Computed values

formula & space group & system & functional & remark & result \\
\hline
hydroxylated low-quartz SiO$_2$(0001) with 9.7 geminal Si-OH per nm² & - & etch step (*O)2Si(OH)2 + HF(g) + HF(g) → (*O)2SiF(OH) + HF(g) + H2O(g) (HF replacing OH, with a second HF as the proton's relay), A = 1.44 nm² per surface cell & transition-state theory on RPBE//r2SCAN+rVV10 & r2SCAN+rVV10 missed its lab check on barriers & common logarithm of the elementary-step rate constant in s⁻¹ at 25 °C, referenced to the adsorbed state -5.3; common logarithm of the elementary-step rate constant in s⁻¹ at 250 °C, referenced to the adsorbed state 2.0; common logarithm of the elementary-step rate constant in s⁻¹ at 600 °C, referenced to the adsorbed state 5.9 \\
amorphous Al2O3 with 7.2 OH per nm² & - & Zn atom (in C2H5Zn; bonded to C, and to 2 O of the surface) of the adsorbed product of the step O-H* + ZnEt2 → O-ZnEt* + C2H6, coverage 0.90 per nm² & r2SCAN on r2SCAN+rVV10 geometries & one small patch, and a learned potential made the glass; the surface is metastable, as it has a lower form; the product may have lower forms & Bader charge on Zn in the ground state 1.01 e; Bader charge of Zn with the core hole (hole charge included) 1.58 e; ΔN$_{Bader}$ of the adsorbate (core-hole state minus ground state, overestimates charge transfer) 0.21 \\
an O vacancy near the interface of amorphous Y2O3 on amorphous SiO2 & - & 3.7 Å into the amorphous Y2O3 from interface 1, at a site bonded to 3 Y & HSE06 & one site in one model; this method missed its lab check & charge transition level above the a-Y$_2$O$_3$ VBM for +1 → 0, at the fixed geometry of the initial charge state 4.83 eV; lattice relaxation energy following the vertical +1 → 0 transition 0.88 eV; charge transition level above the a-Y$_2$O$_3$ VBM for 0 → +1, at the fixed geometry of the initial charge state 3.01 eV; lattice relaxation energy following the vertical 0 → +1 transition 0.93 eV; ΔQ (+1/0) 5.0 amu^½ Å \\
bare monoclinic HfO$_2$($\bar{1}$11) & - & reaction GaMe3 → GaMe2* + Me* (dissociative adsorption), lateral cell size 1.31 nm² & RPBE//r2SCAN+rVV10 & r2SCAN+rVV10 missed its lab check on barriers; the saddle may be that of another motion & E(TS) − E(adsorbed reactants) 0.24 eV; transition-state energy relative to the separated reactants 0.18 eV; energy barrier in the reverse direction -0.02 eV \\
HfZrO$_4$ & P$\bar{1}$, triclinic & Co$_{\mathrm{Zr}}$, chemically ordered alloy & r²SCAN & - & μ_Co in the PAW sphere at defect charge state q = -2 2.69 μB; μ_Co in the PAW sphere at defect charge state q = -3 2.03 μB \\
bare Ru(0001) surface & - & band of the W-F stretch of F bonded to W (one mode per cell) at the reacting site before the step WF5* → WF4* + F* (earlier: WF6 dissociates at its bond to F), A$_{cell}$ = 1.0 nm² & r2SCAN+rVV10 & such values missed their lab check in r2SCAN+rVV10 & ω$_{harm}$ 680 cm^-1 \\
all-amorphous Hf$_{0.5}$Zr$_{0.5}$O$_2$-on-SiO$_2$ stack & - & Si atom (bonded to 4 O at 1.57 to 1.73 Å; 2.1 Å from the defect's centre; 1.6 Å into the amorphous SiO2 from the interface) at an O vacancy (charge +2; 3.1 Å into the amorphous SiO2 from the interface) in a stack & HSE06 ΔSCF & atoms' shifts narrowly missed their lab check; one small model of the interface; includes a wider rearrangement of the stack; the frozen core made Si's shifts 12% too large in test molecules & ΔE$_B$(Si 2p) relative to the same atom in the defect-free system 0.42 eV \\
OOH adsorbed on a (110) molybdenum surface already carrying 2.3 ethylcyclopentadienyl ligands per square nanometer & - & lateral cell area: 1.75 nm² & rev-vdW-DF2 & this method missed its lab check on clean surfaces; includes a transfer of charge that depends on the cell, and is probably overstated; an adsorbed state may be short-lived; only a state on top of the layer, and a chemisorbed one may have been missed & formation energy w.r.t. H$_2$O(g) + H$_2$(g) 4.32 eV \\
first intermediate of Si–O bond scission in SiF$_3$-OSi(OH)$_3$ (SiO$_2$ cluster model) by HF in water & - & 4 further explicit waters, etchant at 1 mol/L, associative path; at this point: adduct & ωB97M-V/SMD//B3LYP-D4 & - & Wiberg bond index (WBI) for the Si-O bond to the departing group 0.68; partial charge on the central Si from IAO population analysis 2.05 e; IAO partial charge of the leaving oxygen atom -1.03 e \\
pristine Al(111) & - & C atom (bonded to H, 2 C and Zr; one of 5 alike) of intact adsorbed ZrCp(NMe2)3, at a coverage of 0.91/nm² & r2SCAN+rVV10 & partly dissociated, with a bond stretched by over 18% & r(C-H) 1.08 Å; shortest C–C bond length 1.41 Å; longest C–C bond length 1.42 Å; r(C-Zr) 2.51 Å; height above the topmost non-hydrogen atom of the adsorbate-free surface 3.8 Å \\
reaction (Cp)* → cyclo[CCHCHCHCH]* + H* on Sc/Si-terminated ScSi(010) (axes c < a < b) & - & - & rev-vdW-DF2 & - & stretched C-H bond length in the TS geometry (bond breaking) 1.59 Å; TS imaginary mode frequency with a frozen slab (absolute value) 1138 cm^-1; Bader charge on the adsorbate in the transition state (net) -1.31 e; ZPVE correction to the forward barrier height -0.19 eV \\